Ga2AlPAs2 (I-4m2) by TPSS -> mean electron effective mass 0.09 m_e
In2GaAlO6 (Cm), -3.6% biaxial strain in the (100) plane by DFT (LDA) -> mean electron effective mass 0.24 m_e
ordered W0.75Mo0.25S1.5Se0.5 (P3m1), -1.5% uniaxial strain parallel to [11-20] by optB88-vdW -> mean electron effective mass 0.71 m_e
SnTeO4 (Cmmm) by DFT-PBEsol -> mean electron effective mass 0.43 m_e